[B2GP-PLYP-D3(BJ)//ωB97X-D3(BJ)] gaseous YCp2(SiH3), name: bis(cyclopentadienyl)(silyl)yttrium (remark: not checked against measurements): vertical ionization energy = 7.55 eV, adiabatic ionization energy (the cation is rearranged) = 6.89 eV, vertical electron affinity = 0.41 eV, adiabatic electron affinity = 0.58 eV, anion vertical detachment energy = 0.64 eV
[ωB97M-V//ωB97X-D3(BJ)] gaseous Co(NH2)(iPr-amd), name: amido(N,N'-diisopropylacetamidinato)cobalt (remark: not checked against measurements; not a one-electron transition, so may not be a spectrum's first strong band): vertical ionization energy = 7.33 eV
[CCSD(T)//ωB97X-D3(BJ)] gaseous TiF4(CO), name: carbonyltetrafluorotitanium (remark: not checked against measurements): vertical ionization energy = 14.27 eV, vertical electron affinity = 0.59 eV, adiabatic electron affinity (the anion is in loosely held pieces) = 1.62 eV
[r2SCAN-D4//ωB97X-D3(BJ)] gaseous SePhCl, name: chloro(phenyl)selenium (remark: not checked against measurements): vertical ionization energy = 8.39 eV, adiabatic ionization energy = 7.90 eV, vertical electron affinity = 0.77 eV, adiabatic electron affinity = 1.92 eV, anion vertical detachment energy = 3.03 eV
[B2GP-PLYP-D3(BJ)//ωB97X-D3(BJ)] gaseous Co(CO)(NO)(py), name: carbonyl(nitrosyl)(pyridine)cobalt (remark: not checked against measurements): vertical ionization energy = 6.57 eV, adiabatic ionization energy = 5.97 eV, vertical electron affinity = 0.15 eV, adiabatic electron affinity = 0.54 eV, anion vertical detachment energy = 0.71 eV